Simulation summary

Crystal & Symmetry & Functional & Average longitudinal optical (LO) phonon energy [meV] \\
\hline
wurtzite BeS & - & r²SCAN & 83 \\
BaAg2SnSeS3 & P1 & r2SCAN+rVV10 and r2SCAN & 21 \\
La3AgSnSe7 & P63 & r2SCAN+rVV10 and r2SCAN & 22 \\
Na3PaF8 & I4/mmm & r²SCAN & 51 \\
Ba3Sb2O6 & P-1 & r²SCAN & 33 \\
HfNiGe & F-43m & r²SCAN & 34 \\
ZnIr2S4 & Fd-3m & r²SCAN & 23 \\
BaErAgSe3 & Cmcm & r2SCAN+rVV10 and r2SCAN & 21 \\